{"compound": "MgScIrSi", "space_group": "F-43m", "method": "MS0", "effective mass of electrons [m0]": 0.30}
{"compound": "HfSn2O6", "space_group": "P-31m", "system": "+2.4% uniaxial strain along [0001]", "method": "PBEsol", "volume per atom [Å³/atom]": 12.2}
{"compound": "NbZrGe₂As₂", "space_group": "P4mm", "system": "on the lattice of HfZrGe2As2", "method": "PBEsol", "density of states within about 0.2 eV of the Fermi energy [states/eV per atom]": 0.268}
{"compound": "Zr₂Nb", "space_group": "Cmcm", "method": "LDA", "density of states within about 0.4 eV of the Fermi energy [states/eV per atom]": 1.441}